Simulation summary

Q: What does r²SCAN give for KNaMg2Si4O10F2 in C2/m (-3% uniaxial strain along [100])?
A: The d_max from Si to its first coordination shell is 1.645 angstrom and the average Poisson strain is 0.755 %.

Task: estimate the GGA-PBEsol result for CsRb4AgO2Te in P4/mmm.
Answer: cell volume per atom 34.1 Å³ per atom

Task: estimate the GGA-PBEsol result for monoclinic YIn2Sc3O6 in #12.
Answer: compression modulus 119 GPa

Task: estimate the DFT-LDA result for hexagonal MoAl5 in #182.
Answer: density of states within about 0.4 eV of the Fermi energy 0.195 states/eV per atom